DFT results

According to r2SCAN, KMgCoH6 (No. 149) has a formation energy of -0.28 eV per atom.
At the r2SCAN level, Bi2S6O21 (No. 2) shows a hole mass (at 4° from [10−1]) of 29 m_e.
According to r2SCAN, FeCoAs6 (No. 12) has a mean Bader charge (Fe) of 0.39 e, a mean Bader charge (Co) of 0.14 e and a mean Bader charge (As) of -0.09 e.
According to r2SCAN, BaPtSn2Si (No. 107) has a nearest neighbours (Pt–Si) of 2.36 Å, a nearest neighbours (Pt–Sn) of 2.73 Å and a nearest neighbours (Ba–Si) of 3.49 Å.